Calculated properties

According to PBEsol, a niobium atom occupying a tantalum lattice site (next to 12 Co, 1 Ta and 3 W) in trigonal Ta3WCo8 (space group No. 156) (on 1 of 9 sublattice sites) has a density of electronic states g(E) within roughly 0.4 eV on either side of the Fermi level of 1.456 states/eV per atom.